G₀W₀@r2SCAN, before the exciton run on LiBaH3 (Pm-3m, cubic) finished: theoretical G₀W₀ quasiparticle gap (excitonic effects neglected) = 4.26 eV
DFT (r2SCAN) run on Pb3MgI8 (R-3m) finished: V_zz(I) = -13.65 10²¹ V/m², η_Q(I) = 0.00, magnitude of e²Qq/h for ¹²⁷I = 227.1 MHz
DFT (r2SCAN) run on Li2MgB2 (P-6m2, hexagonal) finished: theoretical band gap E_g = 0.00 eV
vdW-DF3-opt2 run on Cd2PtTe2Br4 (R-3m, rhombohedral) finished: crystallographic density D_x = 6.46 g/cm^3